Simulation summary

HSE06 gives MnSbS2Cl (Pnma) a calculated band gap of 2.55 eV.
PBEsol predicts that monoclinic Al2Li2O5Zn (P21) has a calculated band gap of 3.50 eV.
HSE06 predicts that Si2N2IBr (C2) has a calculated band gap of 4.38 eV.
rev-vdW-DF2 gives monoclinic AuBrCl2 (C2/m) a calculated band gap of 0.77 eV.